First-principles data

formula  space group  case  method  remark  IP [eV]
AgF  P63/mmc, hexagonal  (10-10) surface, 5.3 Å slab  r²SCAN+SOC  doubtful: this method may have relaxed the cell to another structure than the given one  5.51
Ga2In3AsSb4  Cm, monoclinic  (010) surface, 4.4 Å slab  PBEsol+D3(BJ)  -  4.79
PbGe2F6  C2/m, monoclinic  (010) surface, 13.9 Å slab  DFT (r2SCAN)  -  6.09
GaSF  -  Ga-site Cd (Cd_{Ga}) in a sheet, 1 out of 12  BLYP  -  7.93